Simulation summary

Compound & Symmetry & Case & Functional & Remark & Result \\
\hline
ordered Sr$_2$Zn$_{0.5}$Mg$_{0.5}$ & P4/mmm & - & HSE12s & - & elastic constant C33 23.09 GPa; elastic constant C44 12.08 GPa; Poisson's ratio (Hill average) 0.245; longitudinal speed of sound in a polycrystal 3.191 km/s; transverse speed of sound in a polycrystal 1.855 km/s; elastic Debye temperature 177.1 K \\
LiLa2AuO2Te2 & P-4m2 & -0.75% biaxial strain in the (001) plane & r2SCAN meta-GGA & - & lattice constant a 4.208 Å; lattice constant c 9.774 Å; density 7.377 g/cm³; mean distance to the nearest neighbour 2.604 Å; shortest distance from Te to its first shell of neighbours 2.799 Å; longest distance from Te to its first shell of neighbours 2.799 Å \\
MgSc$_3$O & Pmmm & - & SevenNet-l3i5 (machine-learned potential) & doubtful: it relaxed to a cell whose proportions differ from the given one's by over 8% & volume 18.5 Å³ per atom \\
LaCo$_2$B$_2$ & I4/mmm & -3% (001) biaxial strain & MACE-MPA-0 (machine-learned potential) & - & energy relative to the unstrained cell 20.62 meV/atom; mean in-plane stress, positive in tension -8.590 GPa \\
Ti$_3$Cu$_2$NiGaAl$_2$ & Amm2 & - & SevenNet-0 (machine-learned potential) & doubtful: it relaxed to a cell whose proportions differ from the given one's by over 8%; without LO-TO splitting & top optical phonon 296 cm⁻¹ \\
BaCa2S3 & Immm & - & PET-OMat-S (machine-learned potential) & without LO-TO splitting & top optical phonon 245 cm⁻¹ \\
In$_2$GaP$_3$ & I$\bar{4}$m2 & (001)-plane biaxial strain: -2.25%, cell clamped out of plane & DD-r²SCANH & - & calculated smallest direct gap 1.910 eV \\
FrCsRhF$_5$ & Pmmm & - & r2SCAN meta-GGA & - & density 5.107 g/cm³; mean distance to the nearest neighbour 2.273 Å; lattice constant a 4.050 Å; lattice constant b 6.576 Å; lattice constant c 6.762 Å; mean distance from Fr to its 10 nearest neighbours 3.208 Å \\